compound	symmetry	system	theory	remark	result
Al$_2$InNP$_2$	I-4m2	-	HISS	-	calculated band gap 1.47 eV
AgAuMn	I4mm	-	DFT-LDA	-	density of states within about 0.2 eV of the Fermi level 0.343 states/eV per atom; mean Fermi velocity 7.296 10⁵ m/s; spin polarisation near the Fermi level -12.65 %; largest spin moment on one atom 3.865 μB
CsRbSn2O3	R-3m	neutral Rb vacancy, 28-atom cell	HSE06 hybrid DFT	-	calculated widest gap near the Fermi level 1.915 eV; calculated gap between filled and empty levels 0.000 eV
Y$_8$CTe$_3$S$_3$	R-3m	$\mathrm{Se_{S}}$ defect, substituted fraction x = 1/6	DFT (PBEsol)	-	substitution energy 0.68 eV
YNiO3	R-3c	neutral Ni-on-Y antisite, 40-atom cell	r2SCAN meta-GGA	doubtful: the cell's symmetry or starting geometry may have kept it from a lower structure	mean outward shift of the defect site's first shell of neighbours -0.237 Å; largest shift of a host atom 0.237 Å
Fe2Si	P-3m1	Cr substituting for Si, 1 in 12	DFT (PBEsol)	doubtful	density of states within about 0.4 eV of the Fermi level 0.724 states/eV per atom; spin polarisation near the Fermi level 17.04 %; net spin moment of the cell 22.35 μB; largest spin moment on one atom 2.532 μB
AgSbSe$_3$	C2/m	neutral $\mathrm{Se_{Ag}}$ defect, 30 atoms per supercell	r2SCAN meta-GGA	-	density of states within about 0.4 eV of the Fermi level 0.404 states/eV per atom
Sn$_2$Mg$_8$Se$_5$STe$_4$	Pm	-	DFT (PBEsol)	-	formation energy -0.92 eV/atom
ZnHg$_4$S$_5$ (100)	I-4m2	4.1 Å thick	HSE06 hybrid DFT	-	calculated smallest direct gap 2.225 eV
MoWNbTa (110)	P4mm	9.0 Å thick	vdW-DF-C09	-	density of states within about 0.2 eV of the Fermi level 0.900 states/eV per atom
InScN$_2$	Pmc2$_1$	-	HSE06 hybrid DFT	-	calculated smallest direct gap 3.297 eV
IrZnGa	P-62m	(10-10) surface, 20.5 Å film	r2SCAN meta-GGA	-	density of states within about 0.2 eV of the Fermi level 0.376 states/eV per atom